Simulation summary

transition-state theory on rev-vdW-DF2//r2SCAN+rVV10 run on amorphous SiO2 with 4.1 OH per nm², reaction C3H9Si* + H2O → C3H10OSi + H* at a full inhibitor layer of (dimethylamino)trimethylsilane (bound by SiMe3(NMe2) + H* → SiC3H9* + C2H7N; 2.8 per nm²), 1.45 nm² cell, gas at 10 Pa (remark: r2SCAN+rVV10 missed its lab check on layers' densities and losses; one patch of a glass that a learned potential made; the slab has a lower form) finished: Arrhenius activation energy of the reaction from the adsorbed state (250 °C) = 1.59 eV, log10 of the rate constant of the reaction from the adsorbed state in s⁻¹ (250 °C) = -3.8, log10 of the reverse rate constant in s⁻¹ (250 °C) = -1.2, log10 of the reaction probability per collision (250 °C) = -15.5